First-principles data

When K1 O4 Sr1 V1 [Pnma, No. 62] is calculated with DFT-r2SCAN, the magnetic moment is 0.0 μB per atom.